DFT results

Calculations on hübnerite (MnO4W) with Boltzmann equation in r2SCAN yield a wave-like tunneling fraction of the lattice thermal conductivity at 300 K from the Boltzmann transport equation with r2SCAN of 5.36 % and a r2SCAN BTE mode-averaged phonon linewidth normalized by frequency at 300 K of 1.92 %.

With Boltzmann equation in r2SCAN+rVV10, we obtain for Br2I2Nb in Immm, #71 a wave-like tunneling fraction of the lattice thermal conductivity at 300 K from the Boltzmann transport equation with r2SCAN of 4.95 %, a max-to-min anisotropy ratio of the phonon thermal conductivity at 300 K from r²SCAN BTE calculations of 5.60, a r2SCAN BTE phonon thermal conductivity κ_ph in the direction of poorest heat conduction at 300 K of 0.49 W/m·K, a r2SCAN BTE mode-averaged phonon linewidth normalized by frequency at 300 K of 2.02 % and an average lattice thermal conductivity at 300 K (r2SCAN+rVV10) of 1.29 W/m·K.

Calculations on In2AlN3 (indium aluminum nitride) in Cmc2_1, #36 with Boltzmann equation in r2SCAN yield a wave-like tunneling fraction of the lattice thermal conductivity at 300 K from the Boltzmann transport equation with r2SCAN of 0.00 %, a max-to-min anisotropy ratio of the phonon thermal conductivity at 300 K from r²SCAN BTE calculations of 1.17, a r2SCAN BTE phonon thermal conductivity κ_ph in the direction of poorest heat conduction at 300 K of 44.94 W/m·K, a r2SCAN BTE mode-averaged phonon linewidth normalized by frequency at 300 K of 0.40 % and an average κ_L (r2SCAN, 300 K) of 49.53 W/m·K.

Calculations on chalcopyrite Sb2SiZn with Boltzmann equation in r2SCAN+rVV10 yield a wave-like tunneling fraction of the lattice thermal conductivity at 300 K from the Boltzmann transport equation with r2SCAN of 0.62 %, a max-to-min anisotropy ratio of the phonon thermal conductivity at 300 K from r²SCAN BTE calculations of 1.07, a r2SCAN BTE phonon thermal conductivity κ_ph in the direction of poorest heat conduction at 300 K of 20.50 W/m·K, a mode-averaged phonon linewidth normalized by frequency at 300 K in r2SCAN with van der Waals corrections of 0.6 % and a κ_l,avg (300 K, phonon BTE, r2SCAN) of 21.42 W/m·K.